crystal  space group  case  functional  remark  result  lab value
CaZn2Se3  P3m1, #156  -  GGA-PBEsol  doubtful: the cell is unstable against strain in DFT  elastic stiffness coefficient c11 67.96 GPa; elastic stiffness coefficient c12 40.96 GPa; elastic stiffness coefficient c13 33.03 GPa; elastic stiffness coefficient c33 100.7 GPa; elastic stiffness coefficient c44 -27.68 GPa  -
AuAlS2  Pccm, #49  -  r2SCAN+rVV10+SOC  -  electron band mass 0.31 m₀  -
IrRhIn2  P4/mmm, #123  -  r²SCAN  -  D_calc 13.12 g/cm^3; average nearest-neighbor distance 2.784 angstrom; mean bond length at the Rh site for 8-fold coordination 2.784 angstrom; mean bond length at the Ir site for 8-fold coordination 2.784 angstrom  -
Al4PAs3  P3m1, #156  -  GFN1-xTB (tight binding)  -  G_Hill 30.10 GPa; Hill-averaged Young's modulus 78.67 GPa; elastic stiffness coefficient c11 111.6 GPa; elastic stiffness coefficient c12 52.82 GPa; elastic stiffness coefficient c13 36.37 GPa; elastic stiffness coefficient c33 136.3 GPa  -
ZrNiCuSi2  I-4m2  -  GGA-PBEsol  -  compression modulus 174 GPa  -
BaSrAuP  F-43m, #216  -  rSCAN  -  cell volume per atom 28.8 Å^3/atom  -
Li2O  Fm-3m, #225  -  GGA-PBEsol  -  a-axis lattice constant 4.581 angstrom; D_calc 2.064 g/cm^3; average nearest-neighbor distance 1.984 angstrom; mean bond length at the Li site for 4-fold coordination 1.984 angstrom  a = 4.628 Å (antifluorite), density 2013 kg/m³, or 2.013 g/cm³ (298 K)
TaRh2Ga  I4/mmm, #139  -  PET-OMat-S (machine-learned potential)  -  compression modulus 212 GPa  -
Al3N2As  Cm, #8  -  GGA-PBEsol  -  compression modulus 124 GPa  -
Ga5In3N8  P3m1, #156  -  EV93  -  calculated VBM–CBM gap 0.65 eV  -
SnGe2O6  Ima2, #46  -  MS0  -  hole eff. mass (directional harmonic avg.) 3.620 m₀  -
Al3InSb4  P-43m, #215  -  r²SCAN  -  average lattice thermal conductivity at 300 K 22.07 W m-1 K-1; average lattice thermal conductivity of the isotopically pure crystal at 300 K 22.42 W m-1 K-1  -
LaWN3  Pm, #6  -  HSE  doubtful: it includes the strain energy of another functional's geometry  formation enthalpy -1.01 eV atom⁻¹  -
SiSSe  Cc, #9  -  HSE12s  -  calculated smallest valence-to-conduction band gap at the same k-point 3.898 eV  -
Ga2B2AsP3  Pm, #6  -  r²SCAN  -  hole eff. mass (directional harmonic avg.) 0.329 m₀  -
V2Zn3  P-1, #2  -  PET-OMat-S (machine-learned potential)  -  cell volume per atom 14.2 Å^3/atom  -
ScInS2  P6_3/mmc, #194  (0001) plane strained biaxially by -3%  PBEsol+D3(BJ)-ATM  -  ΔE vs. the undeformed cell 14.56 meV/atom; mean in-plane stress σ∥ (positive = tensile) -3.972 GPa  -
Ga3AlN2SbP  Cm, #8  -  r²SCAN  -  calculated VBM–CBM gap 0.00 eV  -
BaRh2GaAs  I4mm  -0.5% biaxial strain in the (100) plane  r²SCAN  -  lowest ω_opt(Γ) (< 0 if imaginary) 90.02 cm-1  -
LiAgAl2TeSe3  Cm, #8  -  BEEF-vdW  -  highest Γ-point phonon frequency of the simulation cell 379.5 cm-1; alloy formation enthalpy from the I-42m parent compounds LiAgAl2Se4 and LiAgAl2Te4 9.083 meV/atom  -
CsRb3Pb4Br12  Pm, #6  -  MACE-MPA-0 (machine-learned potential)  -  formation enthalpy -1.45 eV atom⁻¹  -
Fr2K2OCl2  I4/mmm  -  DFT-LDA  doubtful: it includes the strain energy of another functional's geometry  formation enthalpy -1.73 eV atom⁻¹  -
Sc3RuAg2  P4/mmm, #123  uniaxial strain ε = -1% along [001]  HSE  without LO-TO splitting  highest Γ-point phonon frequency 311 cm-1  -
PdWP2  P63/mmc  -  HSE  -  compression modulus 199 GPa  -
Ta2O5  Pmmn, #59  -  GGA-PBEsol  without LO-TO splitting  highest Γ-point phonon frequency 996 cm-1  -
Heusler MnCo2Sn  -  uniaxial strain ε = +3% along [110]  HSE  doubtful  lowest ω_opt(Γ) (< 0 if imaginary) 140.8 cm-1  -
Y4ZnSi3  P4/mmm, #123  -  LDA (VWN)  -  average DOS within approximately ±0.2 eV of the Fermi level 0.811 states/eV per atom  -
K2In2SiGe3O12  P1, #1  -  GGA-PBEsol  -  G_Hill 46.88 GPa; Hill-averaged Young's modulus 120.4 GPa; highest Γ-point phonon frequency of the simulation cell 956.1 cm-1; alloy formation enthalpy from the C2/c parent compounds KInGe2O6 and KInSi2O6 2.625 meV/atom; νH 0.284; longitudinal wave velocity of the polycrystalline aggregate 5.748 km/s  -
Pt2ZnCu5  I4/mmm, #139  -  DFT-LDA  -  calculated VBM–CBM gap 0.00 eV  -
MgBi2O6  P-31m, #162  -  r²SCAN  -  cell volume per atom 12.9 Å^3/atom  -
KLi2As  Pmmn, #59  -  HSEsol  -  calculated smallest valence-to-conduction band gap at the same k-point 1.371 eV  -
Ba2CaSi6  R-3, #148  -  DFT-LDA  -  average DOS within approximately ±0.4 eV of the Fermi level 0.281 states/eV per atom; alloy formation enthalpy from the P-3m1 parent compounds BaSi2 and CaSi2 18.85 meV/atom  -